Computed values

We ran r²SCAN on a film with its surfaces parallel to the (110) planes of HfMn3Ta2 (about 9 Å thick, with Co for the outermost Mn) and found that its vacuum work function is 4.41 eV.
When the Ga2LaSc2(100) surface in I4/mmm, #139 (4.4 Å film) is calculated with r²SCAN, the vacuum work function is 2.77 eV.